Al4CuPdCa2 (0 1 0) surface [Amm2], t_film = 8.3 Å; vdW-DF2; calculated VBM–CBM gap: 0.00 eV
In4Se3S [P63mc], As substituting for S, 1 of 6 replaced; HSE06+D3(BJ) (remark: doubtful); total spin magnetic moment of the cell: 1 μB